compound  space group  functional  plasma frequency ωp [eV]  Fermi velocity vF (rms) [×10⁵ m/s]  figure of merit ρ0λ [×10⁻¹⁶ Ω m²]  ωp,min [eV]  ωp,max [eV]  ρλ along the most favorable axis [×10⁻¹⁶ Ω m²]
Rh3IrSn4  Pm  r²SCAN  5.32  7.17  13.2  3.30  6.37  9.41
orthorhombic CuY3  Cmcm  r²SCAN  1.94  2.28  32.6  1.28  2.55  20.0
Ag5TeSe4  P-1  r²SCAN  1.59  4.47  91.8  0.62  2.51  37.4
TiIr4Zn2Ge  P4/mmm  r²SCAN  3.47  4.92  22.6  2.80  4.53  12.6
monoclinic Pt3Ge  C2/m  r²SCAN  1.76  3.25  55.4  1.58  1.95  47.0
Ir2O2F3  C2/c  r²SCAN  1.29  1.46  47.6  0.10  1.77  26.4
rhombohedral Rh3Pu2Si  R-3m  r²SCAN  2.90  2.75  17.7  2.56  3.49  12.9
monoclinic Pd5Na3F12  C2/m  r²SCAN  0.83  2.06  147  0.05  1.29  61.6
Pd4CuBi  C2/m  r²SCAN  5.16  6.49  12.5  4.31  5.70  10.0
monoclinic ZrU2Rb2S6  C2/m  r²SCAN+rVV10  0.62  2.07  312  0.17  0.78  199
orthorhombic In3AgLa2  Pmm2  r²SCAN  3.21  4.38  22.8  2.42  4.18  13.0
Mg3Pd4Au  Pmmm  r²SCAN  5.31  9.03  16.6  4.62  5.86  14.0
orthorhombic InAg2La6  Immm  r²SCAN  1.79  1.81  29.8  1.70  1.84  28.2
tetragonal Bi3EuO4Cl3  I4mm  r²SCAN+rVV10  1.75  2.15  72.0  0.46  2.11  49.2
tetragonal Ag2BaAs2  I4/mmm  r²SCAN  2.50  4.25  38.1  2.30  2.84  26.3
Cr3CoIr4  I4/mmm  r²SCAN  4.17  3.49  10.5  2.56  4.77  8.03